{"formula": "Zr3P", "sg": "Pnma", "case": "(121) surface", "xc": "DFT (PBEsol)", "work function [eV]": 3.8}
{"formula": "HfNi4Be2Si2", "sg": "P4/mmm", "case": "(001)-oriented surface, treated as non-magnetic", "xc": "r2SCAN meta-GGA", "work function [eV]": 3.8}
{"formula": "PaNi2OsBe2", "sg": "Cmmm", "case": "(111)-oriented surface, treated as non-magnetic", "xc": "r2SCAN meta-GGA", "work function [eV]": 4.2}
{"formula": "Ta3P", "sg": "I-4", "case": "(110)-oriented surface", "xc": "r2SCAN meta-GGA", "work function [eV]": 3.7}
{"formula": "TiRhAs", "sg": "Pnma", "case": "(101)-oriented surface", "xc": "r2SCAN meta-GGA", "work function [eV]": 3.9}
{"formula": "Zr4InSi4", "sg": "Immm", "case": "(001)-oriented surface", "xc": "r2SCAN meta-GGA", "work function [eV]": 4.3}
{"formula": "Ti6IrGa", "sg": "Pm-3", "case": "(100) surface", "xc": "DFT (PBEsol)", "work function [eV]": 3.8}
{"formula": "Hf3P", "sg": "I-4", "case": "(001)-oriented surface", "xc": "r2SCAN meta-GGA", "work function [eV]": 3.9}
{"formula": "L10 CoNi", "sg": "P4/mmm", "case": "(101) surface", "xc": "r2SCAN meta-GGA", "work function [eV]": 5.0}
{"formula": "β-MgPd3", "sg": "Pm-3m", "case": "(111)-oriented surface", "xc": "r2SCAN meta-GGA", "work function [eV]": 4.6}
{"formula": "MgHf3N", "sg": "Pm-3m", "case": "(111)-oriented surface", "xc": "r2SCAN meta-GGA", "work function [eV]": 4.3}
{"formula": "CoNi3", "sg": "Pmma", "case": "(001)-oriented surface", "xc": "r2SCAN meta-GGA", "work function [eV]": 4.8}
{"formula": "Er2OsIr", "sg": "P4/mmm", "case": "(102) surface", "xc": "r2SCAN meta-GGA", "work function [eV]": 4.0}
{"formula": "ErOsIr", "sg": "Imma", "case": "(101)-oriented surface", "xc": "r2SCAN meta-GGA", "work function [eV]": 3.0}
{"formula": "Mo5B6", "sg": "Cmmm", "case": "(131)-oriented surface", "xc": "r2SCAN meta-GGA", "work function [eV]": 4.8}
{"formula": "ZrTe", "sg": "I41md", "case": "(110) surface", "xc": "r2SCAN meta-GGA", "work function [eV]": 3.4}
{"formula": "Zr6Al2O", "sg": "Fm-3m", "case": "(111)-oriented surface", "xc": "r2SCAN meta-GGA", "work function [eV]": 4.1}
{"formula": "AlB2-type ZrB2", "case": "(0001)-oriented surface", "xc": "r2SCAN meta-GGA", "work function [eV]": 3.7, "experiment": "work function = 4.58 eV (single crystal, (0001) face)"}
{"formula": "TmNi2RuBe2", "sg": "Cmmm", "case": "(221)-oriented surface, treated as non-magnetic", "xc": "r2SCAN meta-GGA", "work function [eV]": 4.1}
{"formula": "ThNi2RuBe2", "sg": "Cmmm", "case": "(041)-oriented surface, treated as non-magnetic", "xc": "r2SCAN meta-GGA", "work function [eV]": 3.9}